First-principles data

HSE06-D3//r²SCAN+rVV10 predicts that the HfCl4/amorphous Al2O3 adsorption system with a bare substrate (coverage 0.90 per nm², reacted: split into HfCl3 (on Al and O) and Cl (on Al), 1 Hf-Cl bond opened) (remark: not checked against measurements; one small patch, and a learned potential made the glass; other products may be lower) has a reactive adsorption energy relative to the gas-phase molecule (negative = exothermic) of -3.43 eV.
r²SCAN gives an O vacancy holding one H in amorphous In-Ga-Zn oxide (In:Ga:Zn = 3:2:1) (charge 0, with H bonded to Ga at 1.64 Å, Zn at 1.80 Å, and 2.60 Å from the nearest O) (remark: a learned potential made the glass) a Bader charge of H of -0.44 e.
RPBE//rev-vdW-DF2 gives the reaction CF2C(O)O* → CFC(O)O* + F* on Cu(111) (remark: not checked against measurements) a ΔE_r (each adsorbed species calculated separately) of 0.15 eV.
ωB97X-D3(BJ) predicts that gaseous Ta(NMe2)3⁻ (doublet, anion of: tris(dimethylamido)tantalum) (remark: the ion is at best metastable) has a stockholder (Hirshfeld) charge on Ta of 0.12 e, a least positive Hirshfeld partial charge on a dimethylamido (NMe2) ligand of -0.40 e, a highest Hirshfeld charge on an NMe2 ligand of -0.36 e, a Hirshfeld N_α − N_β for the Ta atom of 0.91, a lowest spin population (Hirshfeld) on an individual dimethylamide ligand of 0.01 and a highest dimethylamido-group spin population (Hirshfeld) of 0.06.
transition-state theory on r²SCAN-D4//PBE0-D3(BJ) gives the gas-phase reaction Bi(OtBu)3 + HF → BiF(OtBu)2 + tBuOH (remark: not checked against measurements; the saddle lies below the separated products; the reactants first form a complex; the barrier from the reactants' complex may be much higher) a base-10 logarithm of the per-molecule reaction rate in s⁻¹ at 300 °C and p(co-reactant) = 100 Pa of 6.7 and a base-10 logarithm of the per-molecule reaction rate in s⁻¹ at 400 °C and p(co-reactant) = 100 Pa of 6.0.
ωB97M-V//ωB97X-D3(BJ) gives the gas-phase dissociation Hf(OMe)4⁻ → Hf(OMe)3⁻ + OCH3 (remark: not checked against measurements; the ion is at best metastable) an E_diss at 0 K of 3.97 eV.
HSE gives HfO2:Tm (Pca2₁, 12.5% cation-site substitution, 3.12% of O sites vacant for charge balance) (fully relaxed, one Hf28Tm4O62 special quasirandom structure (SQS), single-domain, x_1 along the long axis and x_3 along P, with P referenced to fluorite) (remark: not checked against measurements) a piezoelectric coefficient e33 of -0.56 C/m2, a piezoelectric coefficient e31 of -0.42 C/m2, a piezoelectric coefficient e32 of -0.94 C/m2, a piezoelectric coefficient e15 of 0.12 C/m2 and a piezoelectric coefficient e24 of 0.59 C/m2.
GGA-PBEsol gives a single Ir adatom on uncoated AlN(10-10) (remark: the same calculation in r2SCAN+rVV10 missed its lab check on metal adatoms) an E_ads (vs. isolated atom, negative = bound) of -4.518 eV.
transition-state theory on r²SCAN+rVV10 (no better than guessing on published processes) gives the initial uptake of tricarbonyl(trimethylenemethane)ruthenium after the inhibitor trimethoxy(propyl)silane (100 Pa; a layer with a one-molecule gap in each cell wherever it stays) on bare C54-TiSi2(001) versus amorphous SiO2 with 4.1 OH per nm² (precursor at 10 Pa) (remark: this method missed its lab check on sticking probabilities; first steps on ideal surfaces, not a film's selectivity; one patch of a glass that a learned potential made; the limits are for a further step that takes 1 s or no time; the reference surface relaxed to a lower form; the slab has a lower form; this approach missed its lab check on selectivity; uptake on TiSi2(001) is rough) a lower end of the estimated range of log10 of the TiSi2(001) versus SiO2 uptake-rate ratio at 250 °C of 7.3, a lower end of the estimated range of log10 of the TiSi2(001) versus SiO2 uptake-rate ratio at 350 °C of 7.0, an upper-bound log10 uptake-rate ratio TiSi2(001)/SiO2 at 250 °C of 8.8 and an upper-bound log10 uptake-rate ratio TiSi2(001)/SiO2 at 350 °C of 10.3.
r²SCAN gives an O atom (bonded to 1 Ga and 3 Zn at 1.95 to 2.01 Å) in amorphous In-Ga-Zn oxide (In:Ga:Zn = 1:1:2) (defect-free, quenched sample 1) (remark: such values missed their lab check; a learned potential made the glass) a nuclear quadrupole coupling constant C_Q of ¹⁷O of 2.41 MHz and an EFG tensor asymmetry of 0.52.
HSE06 ΔSCF on r²SCAN geometries predicts that a Ga atom (neighbours O at 1.86, 1.86 and 1.87 Å; H at 1.59 Å; nearest metal In at 3.06 Å; 1.59 Å from the defect) at an O vacancy holding one H (charge -1; as H on metal; the missing O was bonded to 1 In, 1 Ga and 1 Zn; nearest metals Ga at 1.6 Å, In at 2.2 Å, Zn at 2.9 Å, In at 3.3 Å and In at 3.5 Å) in amorphous In-Ga-Zn oxide (In:Ga:Zn = 5:1:6) (remark: not checked against measurements; a learned potential made the glass; it may ionize in a larger cell; metals trap two of the electrons, and in HSE06 such forms are almost never as stable as charge +1; without the cell's charged background, about 0.2 eV higher per unit of positive charge) has a ΔE_B(Ga 2p) with respect to the pristine-film Ga average of 0.05 eV.
r²SCAN+rVV10 gives the reaction CH3* + H* → CH4(g) (recombinative desorption) at two bonded surface atoms (Ga-CH3 and P-H) on otherwise bare In0.5Ga0.5P(110) (A = 1.36 nm² per surface cell) (remark: one random arrangement of the alloy) a Bader charge of the reacting P atom at the transition state of -0.74 e, a Bader charge of the reacting Ga atom at the transition state of 0.98 e, a Bader charge of the reacting H atom at the transition state of 0.05 e and a Bader charge of the reacting C atom at the transition state of -0.41 e.